First-principles data

InGaZnO4 [P2/m], Sn on In's site next to a vacancy of Zn, Ga and Zn ordered in rows, charge 0, spin 1/2, on the In site with 6 O at a mean 2.19 Å, about C1 symmetry, nucleus: Sn with 6 O at 2.02 to 2.15 Å, part of the defect, 4.66 Å from the atom with the most spin by r2SCAN on HSE06 geometries (remark: this charge is never the stable one) -> Voronoi spin population of the atom 0.000 electrons
c-Si, Zn_Si, charge -1, spin 1/2, about Cs symmetry, nucleus: Si with 4 Si at 2.36 Å, 7.73 Å from the atom with the most spin, mean of 2 alike by DD-PBE0 on HSE06 geometries -> Voronoi spin population of the atom 0.012 electrons